Simulation summary

At the PBEsol ΔSCF on r²SCAN geometries level, a Hf atom (bonded to 3 O at 2.03 to 2.10 Å, 2 W at 3.12 to 3.29 Å and 1 Hf at 3.39 Å; 2.3 Å from the defect's centre; 2.1 Å into the orthorhombic Hf0.5Zr0.5O2 from the electrode's outer plane that the polarization points towards) at an O vacancy (4.1 Å into the orthorhombic Hf0.5Zr0.5O2 from the electrode's outer plane that the polarization points towards) in a stack of Hf0.5Zr0.5O2 (orthorhombic) between two W(001) contacts (remark: atoms' shifts narrowly missed their lab check; one small model of the interface; the oxide's binding energies are probably too high) shows an offset of the solid's Fermi-referenced Hf 4f binding energy from the vacuum-referenced Hf 4f ionization energy of gaseous HfF4 of -9.54 eV.